Calculated properties

r2SCAN run on ZnInGaO4 in R3m, Al on In's site, ordered model, neutral finished: distance between Al and its 3 nearest O neighbours = 1.98 angstrom, harmonic aluminum–oxygen stretch constant for the 3 closest oxygen atoms = 1.5 eV/Å², interatomic distance r between Al and its 4th–6th closest O atoms = 2.00 angstrom, Al–O stretching force constant for the 4th to 6th nearest O atoms = 0.7 eV/Å²
HSE06 run on rutile germania, Al_Ge center, charge -1 finished: distance between Al and its 4 nearest O neighbours = 1.89 angstrom, harmonic aluminum–oxygen stretch constant for the 4 closest oxygen atoms = 4.9 eV/Å², interatomic distance r between Al and its 5th–6th closest O atoms = 1.92 angstrom, Al–O stretching force constant for the 5th to 6th nearest O atoms = 2.8 eV/Å²
PBEsol run on beta-gallium(III) oxide in C2/m, Al_Ga center, tetrahedral Ga site, neutral finished: distance between Al and its 3 nearest O neighbours = 1.78 angstrom, harmonic aluminum–oxygen stretch constant for the 3 closest oxygen atoms = 13.0 eV/Å², Al–O distance (4th nearest O atom) = 1.81 angstrom, bond-stretching force constant k between Al and its 4th closest O atom = 10.0 eV/Å²
HSE06 run on monoclinic ZrO2 in P21/c, Al on Zr's site, charge -1 finished: Al–O distance (4th nearest O atom) = 2.05 angstrom, bond-stretching force constant k between Al and its 4th closest O atom = -1.1 eV/Å², Al–O distance (5th nearest O atom) = 2.06 angstrom, bond-stretching force constant k between Al and its 5th closest O atom = -1.7 eV/Å², Al–O distance (6th nearest O atom) = 2.13 angstrom, bond-stretching force constant k between Al and its 6th closest O atom = -3.0 eV/Å²
r2SCAN run on monoclinic HfO2 in P21/c, Al on Hf's site, charge -1 finished: distance between Al and its nearest O neighbour = 1.85 angstrom, Al–O stretching force constant for the nearest O atom = 5.9 eV/Å², 2nd shortest Al-O interatomic distance around Al = 1.93 angstrom, bond-stretching force constant between aluminum and its 2nd closest oxygen atom = 2.5 eV/Å², 3rd shortest Al–O interatomic distance = 1.95 angstrom, Al–O stretching force constant for the 3rd nearest O atom = 1.1 eV/Å²